{"compound": "TaPdCu4", "space_group": "F-43m", "method": "BLYP", "calculated band gap [eV]": 0.00}
{"compound": "In3Al2Sb2As3", "space_group": "R3m", "system": "+1% uniaxial strain along [1-100]", "method": "hybrid DFT (HSE06)", "calculated band gap [eV]": 0.18}
{"compound": "CaZn2P", "space_group": "Cm", "method": "DFT (LDA)", "calculated band gap [eV]": 0.00}
{"compound": "Cs₂SrSnTe₄", "space_group": "I4̄2m, No. 121", "method": "HSE12s", "calculated band gap [eV]": 2.14}
{"compound": "Pb₃FeNb₂O₉", "space_group": "P3̄m1, No. 164", "method": "MS0", "calculated band gap [eV]": 0.00}
{"compound": "Zn₄SSeTe₂", "space_group": "R3m, No. 160", "method": "B3LYP+SOC", "calculated band gap [eV]": 1.30}
{"compound": "CuTaAl₆", "space_group": "P4/mmm, No. 123", "method": "HISS", "calculated band gap [eV]": 0.00}
{"compound": "GaSn2", "space_group": "C2/m", "method": "hybrid DFT (HSE06)", "calculated band gap [eV]": 0.00}
{"compound": "Cd₂Zn₃Se₅", "space_group": "R3m, No. 160", "method": "DFT-PBEsol", "calculated band gap [eV]": 0.66}
{"compound": "HfMoZn₄", "space_group": "F4̄3m, No. 216", "method": "hybrid DFT (HSE06)", "calculated band gap [eV]": 0.00}
{"compound": "Ir7Cd", "space_group": "Fm-3m", "method": "hybrid DFT (HSE06)", "calculated band gap [eV]": 0.00}
{"compound": "Al₅As₂P₃", "space_group": "R3m, No. 160", "method": "LAK", "calculated band gap [eV]": 2.01}